DFT results

rev-vdW-DF2 on r2SCAN+rVV10 geometries gives one N2 molecule in amorphous As2Se3 (at one cell's lowest site, centred 2.84 Å from the nearest atom of the undisturbed glass, closest contact N to Se 3.15 Å) (remark: not checked against measurements; a learned potential made the glass) a ΔE$_{sol}$ (free gas → dissolved state, negative if exothermic) of -0.03 eV.
HSE06 on r2SCAN geometries predicts that an added Ru atom in a-CaMgSi$_2$O$_6$ (charge +3, Fermi level at the gap centre, ⟨lowest-energy site⟩ averaged over the simulation cells) (remark: not checked against measurements; a learned potential made the glass) has a solution energy relative to a free Ru atom of -2.37 eV.
DFT-r2SCAN predicts that one boron atom captured by a single vacancy in vanadium (V) (space group Im$\bar{3}$m, no. 229) (B coordinated by 14 V, vacancy formation energy included, B from B$_2$H$_6$ releasing H$_2$) (remark: not checked against measurements; run without spin, though r2SCAN would give the crystal moments) has an E$_{sol}$ (no ZPE) of 0.45 eV and an E$_{sol}$ (with ZPE) of 0.06 eV.
RPBE on r2SCAN geometries predicts that an interstitial Pd atom (Pd$_{i}$) in trimolybdenum silicide (Mo$_3$Si) (space group Pm$\bar{3}$n, no. 223) (remark: not checked against measurements) has an E$_{sol}$(Pd) vs. bulk Pd of 5.56 eV.
PBEsol on r2SCAN geometries predicts that amorphous Pd$_{80}$Si$_{20}$ with one added V atom (inserted into the largest voids, then relaxed, average over sites) (remark: not checked against measurements; a learned potential made the glass) has a solution energy with bulk vanadium as the reference state of 0.28 eV and a saddle-point solution energy of the lowest-barrier hop vs. bulk V of 1.22 eV.
RPBE on r2SCAN geometries gives a Rh atom occupying a Si lattice site (Rh$_{Si}$) in niobium disilicide (NbSi$_2$) (space group P6$_2$22, no. 180) (chemical potentials bounded by the elemental phases or spontaneous vacancy formation, competing compounds not considered) (remark: not checked against measurements) a Rh impurity formation energy in the Nb-rich limit, referenced to bulk Rh of 0.24 eV and a Rh impurity formation energy in the Si-rich limit, referenced to bulk Rh of 1.03 eV.
RPBE on rescaled r2SCAN geometries predicts that an interstitial S atom (S$_{i}$) in titanium monosilicide (TiSi) (space group Pnma, no. 62) (lowest-energy site, S coordinated by 4 Ti and 4 Si, S from H$_2$S with H$_2$ as by-product) (remark: not checked against measurements) has an E$_{sol}$ (no ZPE) of 3.21 eV and a solution energy including r2SCAN zero-point energy of 3.15 eV.
RPBE on r2SCAN geometries predicts that Sc on Ti's site in RuTi (space group Pm-3m) (remark: not checked against measurements) has a defect formation energy of dissolved Sc, chemical potentials fixed by bulk Sc and bulk Ti of 0.28 eV.
PBEsol on r2SCAN geometries gives an added Be atom in a-W$_{50}$Si$_{20}$N$_{30}$ (inserted into the largest voids, then relaxed, average over sites) (remark: not checked against measurements; a learned potential made the glass) a solution energy with bulk beryllium as the reference state of -0.48 eV.
DFT-r2SCAN predicts that an extra Co atom in organosilicate glass (SiCOH) with CH2 as a quarter of its bridges (charge +1, Fermi level at mid-gap, mean over cells' lowest sites) (remark: not checked against measurements; the glass is a bond-switching model) has a solution energy with bulk cobalt as the reference state of 3.00 eV and a solution energy relative to a free Co atom of -1.63 eV.
RPBE on r2SCAN geometries predicts that an extra Re atom in amorphous W50Si20N30 (relaxed from the largest voids, mean over sites) (remark: not checked against measurements; a learned potential made the glass; an estimate, as the glass settled further at some sites) has a solution energy with bulk rhenium as the reference state of 0.97 eV.
PBEsol on rescaled r2SCAN geometries predicts that S trapped at a vacancy of Al in Ni2Al3 (space group P-3m1) (the lowest of the inequivalent Al sites, S next to 5 Ni and 6 Al, including the vacancy's formation, S taken from H2S with release of H2, removed Al referred to the pure element) (remark: not checked against measurements) has an E$_{sol}$ (no ZPE) of 1.46 eV and a solution energy including r2SCAN zero-point energy of 1.35 eV.
PBEsol on r2SCAN geometries predicts that an added Ga atom in a-Ga$_2$O$_3$ (charge +3, Fermi level at the gap centre, ⟨lowest-energy site⟩ averaged over the simulation cells) (remark: not checked against measurements; a learned potential made the glass) has a solution energy with bulk gallium as the reference state of -2.95 eV and a solution energy relative to a free Ga atom of -6.02 eV.
DD-PBE0 on r2SCAN geometries predicts that an added Nb atom in a-Si$_3$N$_4$ (in the 0 charge state, mean over the most stable site of each cell) (remark: not checked against measurements; a learned potential made the glass; the guest binds to a flaw of the glass in some cells) has a solution energy relative to a free Nb atom of -5.01 eV.
RPBE on rescaled r2SCAN geometries predicts that H trapped at a vacancy of N in Nb4N3 (space group I4/mmm) (the lowest of the inequivalent N sites, H next to 6 Nb, including the vacancy's formation, H taken from H2 gas, removed N referred to the pure element) (remark: not checked against measurements; a site further from the vacancy may bind it more) has an E$_{sol}$ (no ZPE) of 1.48 eV and a solution energy including r2SCAN zero-point energy of 1.52 eV.
DFT-r2SCAN predicts that P bound to the Si vacancy in cobalt disilicide (CoSi$_2$) (space group Fm$\bar{3}$m, no. 225) (P neighbouring 4 Co and 6 Si, vacancy creation included, P from PH$_3$ precursor giving off H$_2$, Si removed to its elemental phase) (remark: not checked against measurements) has an E$_{sol}$ (no ZPE) of 0.02 eV and an E$_{sol}$ (with ZPE) of -0.16 eV.
optB86b-vdW on r2SCAN geometries predicts that an Au atom occupying a C lattice site (Au$_{C}$) in ditungsten carbide (W$_2$C) (space group P$\bar{3}$1m, no. 162) (most stable of the symmetry-inequivalent sites) (remark: not checked against measurements) has a defect formation energy of dissolved Au, carbon chemical potential from diamond, Au from its bulk of 5.82 eV.
PBEsol on r2SCAN geometries gives an added La atom in a-Pd$_{80}$Si$_{20}$ (inserted into the largest voids, then relaxed, average over sites) (remark: not checked against measurements; a learned potential made the glass) a solution energy with bulk lanthanum as the reference state of -1.80 eV.
DFT-r2SCAN predicts that O trapped at a vacancy of C in VC (space group Fm-3m) (O next to 6 V, including the vacancy's formation, O taken from H2O with release of H2, removed C referred to the pure element) (remark: not checked against measurements; run without spin, though r2SCAN would give the crystal moments) has an E$_{sol}$ (no ZPE) of -0.91 eV and an E$_{sol}$ (with ZPE) of -1.15 eV.
PBEsol on r2SCAN geometries gives an added Ge atom in a-Ta$_2$O$_5$ (charge +2, Fermi level at the gap centre, ⟨lowest-energy site⟩ averaged over the simulation cells) (remark: not checked against measurements; a learned potential made the glass) a solution energy with bulk germanium as the reference state of -0.80 eV and a solution energy relative to a free Ge atom of -4.95 eV.
PBEsol on r2SCAN geometries gives a Mg atom occupying an Ir lattice site (Mg$_{Ir}$) in IrAl (space group Pm$\bar{3}$m, no. 221) (remark: not checked against measurements) a defect formation energy of dissolved Mg, chemical potentials fixed by bulk Mg and bulk Ir of 1.85 eV.
DFT-r2SCAN predicts that N bound to the Co vacancy in cobalt monosilicide (CoSi) (space group P2$_1$3, no. 198) (N neighbouring 3 Si and 1 Co, vacancy creation included, N from NH$_3$ precursor giving off H$_2$, Co removed to its elemental phase) (remark: not checked against measurements) has an E$_{sol}$ (no ZPE) of 4.42 eV and an E$_{sol}$ (with ZPE) of 4.01 eV.
optB86b-vdW on r2SCAN geometries gives a Hf atom occupying an Os lattice site (Hf$_{Os}$) in OsAl (space group Pm$\bar{3}$m, no. 221) (chemical potentials bounded by the elemental phases or spontaneous vacancy formation, competing compounds not considered) (remark: not checked against measurements) a Hf impurity formation energy in the Os-rich limit, referenced to bulk Hf of 0.05 eV and a Hf impurity formation energy in the Al-rich limit, referenced to bulk Hf of -0.68 eV.
RPBE on r2SCAN geometries gives a Ti atom occupying a Zr lattice site (Ti$_{Zr}$) in zirconium disilicide (ZrSi$_2$) (space group Cmcm, no. 63) (chemical potentials bounded by the elemental phases or spontaneous vacancy formation, competing compounds not considered) (remark: not checked against measurements) a Ti impurity formation energy in the Zr-rich limit, referenced to bulk Ti of 0.33 eV and a Ti impurity formation energy in the Si-rich limit, referenced to bulk Ti of -1.33 eV.
r2SCAN+rVV10 gives one H2 molecule in Si-rich hydrogenated amorphous silicon nitride (a-SiN:H, 13 at.% H, Si$_{52}$N$_{56}$H$_{16}$ supercell) (guest in the most stable position of one cell, its centre 2.24 Å from the nearest atom of the empty glass, nearest guest–host pair H–H at 2.16 Å) (remark: not checked against measurements; the glass is a bond-switching model) a ΔE$_{sol}$ (free gas → dissolved state, negative if exothermic) of -0.11 eV and a ZPE term in the dissolution energy of 0.07 eV.
r2SCAN+rVV10 on r2SCAN geometries gives an added Ru atom in a-Sc$_2$O$_3$ (in the 0 charge state, mean over the most stable site of each cell) (remark: not checked against measurements; a learned potential made the glass) a solution energy with bulk ruthenium as the reference state of 3.31 eV and a solution energy relative to a free Ru atom of -3.36 eV.
DFT-r2SCAN predicts that an Os atom occupying a Ti lattice site (Os$_{Ti}$) in titanium nitride (TiN) (space group Fm$\bar{3}$m, no. 225) (remark: not checked against measurements) has a defect formation energy of dissolved Os, chemical potentials fixed by bulk Os and bulk Ti of 5.96 eV.
DFT-r2SCAN gives interstitial V in HfB2 (space group P6/mmm) (remark: not checked against measurements; may not be converged with the cell's size; it pushes an atom of B off its site) an E$_{sol}$(V) vs. bulk V of 10.99 eV.
PBE0-D3(BJ) on r2SCAN+rVV10 geometries gives one H2 molecule in In$_2$O$_3$ (amorphous) (energetically preferred site in one glass model, centered 2.63 Å from the nearest atom of the unperturbed network, closest approach H–O at 2.37 Å) (remark: not checked against measurements; a learned potential made the glass; for the intact gas, which may also react with the glass) a ΔE$_{sol}$ (free gas → dissolved state, negative if exothermic) of -0.10 eV.
RPBE on r2SCAN geometries predicts that an Y atom occupying a Mo lattice site (Y$_{Mo}$) in molybdenum disilicide (MoSi$_2$) (space group I4/mmm, no. 139) (remark: not checked against measurements; may not be converged with the cell's size) has a defect formation energy of dissolved Y, chemical potentials fixed by bulk Y and bulk Mo of 3.37 eV.
HSE06 on r2SCAN geometries gives an added Ir atom in a-Ta$_2$O$_5$ (charge -1, Fermi level at the gap centre, ⟨lowest-energy site⟩ averaged over the simulation cells) (remark: not checked against measurements; a learned potential made the glass) a solution energy relative to a free Ir atom of -2.26 eV.
PBEsol on rescaled r2SCAN geometries predicts that N bound to the Ni vacancy in trinickel aluminide (Ni$_3$Al) (space group Pm$\bar{3}$m, no. 221) (N coordinated by 5 Ni, vacancy formation energy included, N from NH$_3$ releasing H$_2$, removed Ni referenced to elemental Ni) (remark: not checked against measurements; run without spin, though r2SCAN would give the crystal moments) has an E$_{sol}$ (no ZPE) of 1.94 eV and a solution energy including r2SCAN zero-point energy of 1.54 eV.